| compound | system | method | shortest distance from the molecule's Ge to the surface's H [Å] |
|---|---|---|---|
| Si(110) slab with one H adsorbed on each Si atom of the top layer | Ge2H6 adsorbed, 1.25 nm² cell | r2SCAN+rVV10 | 2.97 |